Calculated properties

* adsorbate-free CuO(111), reaction Cu* + TiF4(g) → [1 Ti in Cu's place, with 2 F adsorbed]* + CuF2(g) at a top Cu atom (originally bonded to 3 O), in-plane supercell area: 1.39 nm2: r2SCAN+rVV10 (remark: not checked against measurements; r2SCAN+rVV10 distorts this crystal's cell) conversion-step reaction energy (negative = exothermic) 1.38 eV
* carbon substituted for silicon near the interface of SiO<sub>2</sub> with the (11-20) face of 4H-SiC, 4H-SiC region, 6.8 Å from interface no. 1, 4 C in the site's first coordination shell: TASK (remark: one site in one model; shallow levels aren't counted) equilibrium defect charge for any Fermi-level position in the band gap of 4H-SiC 0.00 e
* clean (111) surface of iridium, N atom (bonded to 2 H and C, and to Ir of the surface) of intact adsorbed tBuNH2, surface coverage 0.98 nm⁻²: PBEsol ΔSCF on r2SCAN+rVV10 geometries (remark: not checked against measurements) core-level N 1s binding-energy shift (relative to N bonded to 2 H and C in gaseous tBuNH2, after adding the adsorbate-free surface's work function) 0.61 eV
* aqueous Zr(OH)<sub>3</sub>-OZr(OH)<sub>3</sub> + F⁻ reaction (Zr–O cleavage, ZrO<sub>2</sub> cluster model), pathway with the entering group first bound to the metal, at 1 M etchant with 4 more explicit waters: ωB97M-V/SMD//B3LYP-D4 (remark: this method missed its lab check; includes the metal's uptake of water; the metal may hold too few waters; forms with a further bridge, which can be much lower, were left out) electronic energy ΔE of the prereaction complex referenced to the free reactants -157.9 kJ mol⁻¹, relative electronic energy of TS1 (Zr–F bond forming, separated reactants = 0) -135.9 kJ mol⁻¹, electronic energy of the intermediate (bond intact, new non-water ligand on the metal) relative to separated reactants -193.4 kJ mol⁻¹, electronic energy of the zirconium–oxygen bond cleavage transition state (TS2) referenced to the infinitely separated reactants -145.6 kJ mol⁻¹, electronic energy change from the isolated reactants to the product complex -167.9 kJ mol⁻¹
* a parallel bilayer of CdI2-type CaCl2 in AbC CaB stacking, sites lettered from the bottom, anions in capitals: rev-vdW-DF2 (remark: not checked against measurements) interlayer sliding energy measured from the AbC AbC registry 54.74 meV per unit cell, vdW gap d<sub>vdW</sub> (atomic plane to atomic plane) 3.674 Å
* low quartz (SiO<sub>2</sub>), sodium in an interstitial position adjacent to carbon substituting for oxygen, charge 0, spin 1/2, about C1 symmetry, nucleus: Si with 3 O at 1.61 to 1.62 Å and 1 C at 1.82 Å, 1.82 Å from the atom with the most spin: r2SCAN on HSE06 geometries (remark: the isotropic part lacks core polarization) Fermi-contact hyperfine coupling a for silicon-29 46.8 MHz, silicon-29 dipolar hyperfine coupling constant (A∥ − A<sub>iso</sub>)/2 -1.25 MHz
* HfZrO4 (space group Pc), La on Hf's site next to a vacancy of O, polar orthorhombic phase, Hf and Zr in alternate (001) planes, charge -2, spin 1/2, on the O site with 2 Hf and 1 Zr at a mean 2.11 Å, about C1 symmetry, nucleus: Zr with 7 O at 2.04 to 2.33 Å, 6.19 Å from the atom with the most spin: PBEsol on HSE06 geometries net unpaired spin inside the atomic Voronoi polyhedron 0.080 electrons
* polar orthorhombic Hf<sub>0.5</sub>Zr<sub>0.5</sub>O<sub>2</sub> (space group 29) with cation-site Gd at 12.5% and compensating O vacancies on 3.12% of the O sublattice, coherent with the (001) plane of the polar phase at 0% biaxial strain, in its own most stable orientation, one SQS supercell (Hf<sub>14</sub>Zr<sub>14</sub>Gd<sub>4</sub>O<sub>62</sub>): r2SCAN+rVV10 average Bader charge of Gd 2.21 e, average Bader charge of Hf 2.72 e, average Bader charge of Zr 2.68 e, average Bader charge of O -1.36 e